Task: estimate the HSE06-D3(BJ)//r²SCAN+rVV10 with a ωB97M-V cluster correction result for the reaction SnCl2(g) + H* → SnHCl2* (insertion in a surface bond) at a surface Ge atom next to Si on H-covered Si(001)-2×1 (2.36 nm² cell) (remark: not checked against measurements).
Answer: energy change on reactant adsorption (adsorbed minus separated) -0.71 eV and reaction energy relative to the separated reactants -0.76 eV

Q: What does HSE06-D3(BJ)//r²SCAN+rVV10 with a CCSD(T) cluster correction give for the etch step (*Si)GeCl3 + Cl(g) → *Si• + GeCl4(g) (Cl• breaking the last Ge-Si back bond, from the Ge side) on Si(111) with one H bonded to every outermost Si atom (1.15 nm² slab cell) (remark: not checked against measurements; without the halogen atom's spin-orbit coupling)?
A: The energy of adsorption before the reaction step (negative if bound) is -0.08 eV and the ΔE (separated reactants → separated products) is -0.63 eV.

Task: estimate the r²SCAN+rVV10 result for the etch step (*O)2Si(OH)2 + FNO(g) → (*O)2SiF(OH) + OH(NO)(g) (FNO replacing OH) on α-quartz SiO2(0001) with 9.7 Q2 silanols (OH groups) per nm² (1.44 nm² slab cell) (remark: not checked against measurements).
Answer: energy of adsorption before the reaction step (negative if bound) -0.34 eV, ΔE (separated reactants → separated products) -0.20 eV, minimum ΔE_rxn over the sites sampled (separated reactants → separated products) -0.30 eV, energy of the adsorbed product state with respect to the separated reactants -0.63 eV and energy to desorb the gaseous product 0.43 eV

Task: estimate the r²SCAN+rVV10 result for the etch step (*N)2(*NH)SnF + HF(g) → (*N)2SnF2···*NH2 (HF adding across the Sn-N back bond (to *NH); Sn in place of the reacting Si atom) on β-Si3N4(0001) with 6.0 NH2 and 6.0 NH per nm² (1.50 nm² cell) (remark: not checked against measurements).
Answer: energy change on adsorption of the intact reactant (negative if bound) -0.79 eV and reaction energy from separated reactants to product -1.29 eV